Calculated properties

Bi7SbO12 in P1 by r2SCAN+D3(BJ) (remark: doubtful: it includes the strain energy of another functional's geometry) => mixing energy relative to Bi2O3 and Sb2O3 in the Pccn structure -2.7 meV atom⁻¹